Simulation summary

According to r2SCAN+U, trigonal cesium cerium chloride (CsCe2Cl6) [P-31m, trigonal] has an average volume per atom of 40 Å3/atom.

According to r2SCAN meta-GGA, tetragonal Sc2ZnGa2 intermetallic [P4/mbm, tetragonal] has a Sc 3d PDOS per atom integrated over occupied states of 1.9, an occupied Sc 3d band center relative to the Fermi level of -1.48 eV, a Zn 3d PDOS per atom integrated over occupied states of 9.9, an occupied Zn 3d band center relative to the Fermi level of -7.37 eV, a Ga 4s PDOS per atom integrated over occupied states of 1.2 and an occupied Ga 4s band center relative to the Fermi level of -6.68 eV.